First-principles data

GGA-PBE run on HfSnMoS6, 2D form (remark: doubtful: it includes the strain energy of another functional's geometry) finished: ΔE_mix vs. isostructural 2D HfSn2S6 and 2D HfMo2S6 = 27.45 meV/atom